Calculated properties

crystal, case, theory, remark, "E_CBM − ε(+2/0), each charge state in its own ground-state site [eV]"
oxygen vacancy point defect in non-crystalline InGaZnO4, S6 (168-atom structural model), hybrid DFT (HSE06), a learned potential made the glass; not checked against measurements; the RPA puts such levels lower in energy, -0.25